{"compound": "CsReF6", "space_group": "R-3", "method": "HSE06", "electronic permittivity": 2.20, "refractive index": 1.48, "birefringence": 0.023, "reflectance below the gap": 0.038, "electronic polarisability [Å³ per formula unit]": 9.77}
{"compound": "BaMgPF", "space_group": "P4/nmm", "method": "HSE06", "electronic permittivity": 5.03, "refractive index": 2.24, "birefringence": 0.303, "reflectance below the gap": 0.147, "electronic polarisability [Å³ per formula unit]": 12.1}